Simulation summary

## substitutional W on the Ti site in amorphous Ti42C17N41, mean across local environments, one per site
PBEsol on r²SCAN geometries results
remark: not checked against measurements; a learned potential made the glass
substitution energy (against bulk W and bulk Ti): 2.16 eV

## single molybdenum solute atom on a substitutional site 4.2 Å below the (0001) surface of ruthenium
RPBE on rescaled rev-vdW-DF2 geometries results
remark: the same calculation in rev-vdW-DF2 missed its lab check on pure metals
substitution energy (Mo taken from solid Mo, Ru returned to solid Ru): -0.21 eV

## Ag on Ta's site in amorphous Ta75Si25, mean over sites
RPBE on r²SCAN geometries results
remark: not checked against measurements; a learned potential made the glass
substitution energy (against bulk Ag and bulk Ta): 1.25 eV

## one Ge atom replacing one Si atom 2.5 Å under the Si-terminated (112) face of WSi2 in its tetragonal form
RPBE on rescaled rev-vdW-DF2 geometries results
remark: the same calculation in rev-vdW-DF2 missed its lab check on pure metals
substitution energy (Ge taken from solid Ge, Si returned to solid Si): 0.87 eV
segregation energy (from the like site 4.4 Å deep, negative if this site is favored): 0.13 eV

## Mg_Si defect 2.5 Å beneath the Ni/Si-terminated (111) surface of NiSi, unit cell with b < a < c
r²SCAN+rVV10 on rescaled rev-vdW-DF2 geometries results
remark: the same calculation in rev-vdW-DF2 missed its lab check on pure metals
substitution energy (Mg taken from solid Mg, Si returned to solid Si): 0.74 eV
segregation energy (from the like site 4.9 Å deep, negative if this site is favored): 0.04 eV

## Mo in place of one Pd atom 2.3 Å below the Pd(111) surface
BEEF-vdW on rescaled rev-vdW-DF2 geometries results
remark: the same calculation in rev-vdW-DF2 missed its lab check on pure metals
substitution energy (Mo taken from solid Mo, Pd returned to solid Pd): -1.17 eV
segregation energy (from the like site 4.5 Å deep, negative if this site is favored): -0.16 eV

## Ru in place of one Si atom 5.6 Å below the Si-terminated ZrSi2(021) surface, axes c < a < b, Ru relaxes off the site
r²SCAN+rVV10 on rescaled rev-vdW-DF2 geometries results
remark: the same calculation in rev-vdW-DF2 missed its lab check on pure metals
substitution energy (Ru taken from solid Ru, Si returned to solid Si): 1.66 eV

## single carbon solute atom on a substitutional site 2.5 Å below the (111) surface of molybdenum, off-site relaxation of C
RPBE on rescaled rev-vdW-DF2 geometries results
remark: the same calculation in rev-vdW-DF2 missed its lab check on pure metals; metastable, as a structure with a displaced host atom lies over 1 eV lower
substitution energy (C taken from gaseous CH4 minus 2 H2, Mo returned to solid Mo): 3.76 eV
segregation energy (from the like site 5.2 Å deep, negative if this site is favored): -0.36 eV